Calculated properties

We ran PBEsol on NbMoTi2O8 [C222] and found that its average volume per atom is 12.0 Å³ per atom. We ran r2SCAN on Zn2HgMgTe2Se2 [P1] and found that its average volume per atom is 28.2 Å³ per atom. When YClBr2 [C2/m] is calculated with PET-MAD-S 1.6+D3(BJ) (machine-learned potential), the average volume per atom is 33.8 Å³ per atom. When In4Au3AgO8 [R-3m] is calculated with SevenNet-l3i5+D3(BJ) (machine-learned potential), the average volume per atom is 15.1 Å³ per atom.